monoclinic BaNi(SO4)2(100) surface in No. 12, O termination above O and S; r²SCAN+U; moment within spheres of topmost atoms (Ni): 1.71 μB
chalcopyrite BeSnAs2 in No. 122, hydrogen in an interstitial position, Δμ at the growth limit of lowest defect ΔHf; r²SCAN with HSE06 band edges; formation energy with Fermi level in mid gap: 1.98 eV
tetragonal ordered CdSe0.5S0.5 in No. 115, vacant sulfur site; r²SCAN+rVV10 with HSE06 band edges; transition level above valence band (+2/0): 1.06 eV; transition level below conduction band (+2/0): 0.70 eV
orthorhombic Sc2Te3(001) surface in No. 70, ScTe2 termination above Sc2Te2; r²SCAN+rVV10; tensile surface stress averaged over directions: 0.1 N/m
orthorhombic Y6GaAl2(101) surface in No. 71, Y termination above Ga and, on the other side, Al termination above 2 Y; DFT-r2SCAN; mean surface energy: 1.22 J/m²; mean tensile surface stress averaged over directions: 0.9 N/m
YCuTe2 in P3m1, Cu vacancy, in the growth that favours it most; r²SCAN+rVV10 with HSE06 band edges; formation energy with Fermi level in mid gap: -0.36 eV
TiAs2O7 in C2/c, interstitial H, in the growth that favours it most; r²SCAN with HSE06 band edges; formation energy with Fermi level at valence band top (charge +1): -2.53 eV; formation energy with Fermi level at valence band top (charge 0): 1.27 eV; formation energy with Fermi level at valence band top (charge -1): 5.80 eV
CsSnSe3 in P-1, interstitial H, in the growth that favours it most; r²SCAN+rVV10 with HSE06 band edges; formation energy with Fermi level at valence band top (charge +1): 0.18 eV; formation energy with Fermi level at valence band top (charge 0): 1.98 eV; formation energy with Fermi level at valence band top (charge -1): 3.89 eV
monoclinic AlNbO4 in No. 12, small hole polaron; DFT-r2SCAN; trapping energy: 0.95 eV; level above valence band: 2.08 eV; distortion energy: 1.13 eV; hopping barrier: 0.35 eV
monoclinic CaGeSiO5 in No. 15, substitutional aluminum on the germanium site; r²SCAN with HSE06 band edges (remark: further charges may be stable); emission width at 300 K (electron capture at charge 0): 0.77 eV
orthorhombic Mg6Sn2Ge(001) surface in No. 71, a half layer of Mg2Ge termination above Mg2Sn; DFT-r2SCAN; surface energy: 0.74 J/m²
θ-TaN in No. 187, dilute substitutional yttrium on the tantalum site; DFT-r2SCAN; heat of solution at saturation: 3.02 eV; change of volume: 5.9 Å³ per solute atom
monoclinic Ni2VS3 in No. 11; r²SCAN+rVV10; exfoliation energy: 24.3 meV/Å²; exfoliation energy: 69 meV/atom; layer states at Fermi level: 0.52 per eV per atom; layer work function: 5.45 eV; layer net moment: 0.46 μB per formula unit
NiP2O6 in C2/c, (001) surface, ending in half a plane of O over half a plane of Ni, P, O, half a plane of O and O; r²SCAN+U; moment within spheres of topmost atoms (Ni): 1.63 μB
monoclinic Gd3Co2Ge4(100) surface in No. 12, a half layer of Gd termination above Ge; DFT-r2SCAN; outer atoms move out from slab middle (Gd): -0.29 Å
AlB2-type ErSi2(10-10) surface, Si termination above Er; DFT-r2SCAN; tensile surface stress averaged over directions: 0.2 N/m